DFT results

Q: What does AM05 give for lithium niobate-type MgTiO₃ (biaxial ε∥ = +2%, (0001) plane)?
A: The hole mass (harmonic mean over directions) is 2.180 m_e.

Q: What does PBEsol give for Lu3CuO6 in P-1 (+3% uniaxial strain along [010], other dimensions held) (remark: doubtful)?
A: The hole mass (harmonic mean over directions) is 1.306 m_e.

Task: estimate the HSE06 result for LiAg2TaSe4 in I-4 (-1.5% uniaxial strain along [100]) (remark: doubtful).
Answer: hole mass (harmonic mean over directions) 0.872 m_e

Task: estimate the PBEsol result for Mg2VO3 in Immm (+2% uniaxial strain along [010]).
Answer: hole mass (harmonic mean over directions) 2.035 m_e, largest spin moment on one atom 2.311 μB, energy relative to the unstrained cell 3.310 meV/atom and uniaxial stress, positive in tension 5.756 GPa

Task: estimate the PBEsol result for CsAcS₂ in P6₃/mmc (remark: doubtful).
Answer: hole mass (harmonic mean over directions) 1.231 m_e

Task: estimate the r2SCAN result for Cd₃Zn₄SSe₆ in Cm (uniaxially strained by +1.5% along [010]).
Answer: hole mass (harmonic mean over directions) 0.317 m_e, energy relative to the unstrained cell 1.001 meV/atom and uniaxial stress, positive in tension 0.936 GPa

Task: estimate the TASK result for cubic NO₂ in Im3̄.
Answer: hole mass (harmonic mean over directions) 2.494 m_e and median energy of the optical transitions 6.228 eV

Task: estimate the r2SCAN result for MgCdMn₂Te₄ in R3m (remark: not the ground state).
Answer: hole mass (harmonic mean over directions) 0.322 m_e, shear modulus (Hill average) 13.21 GPa, Young's modulus (Hill average) 35.75 GPa, elastic constant C11 62.25 GPa, elastic constant C12 32.28 GPa and elastic constant C13 27.89 GPa